formula, system, method, aluminum-27 nuclear quadrupole coupling eQV_zz/h [MHz], atomic spin population (Voronoi partitioning) [electrons]
corundum (Al₂O₃), "Cr_Al center, charge -1, spin 2, about C1 symmetry, nucleus: Al with 6 O at 1.86 to 1.99 Å, 3.46 Å from the atom with the most spin", PBEsol on HSE06 geometries, -3.98, 0.004
AlN, "Li_Al-Ti_Al associate, charge 0, spin 1/2, about Cs symmetry, nucleus: Al with 4 N at 1.87 to 1.91 Å, 1.89 Å from the atom with the most spin, mean of 2 alike", PBEsol on HSE06 geometries, 5.11, -0.001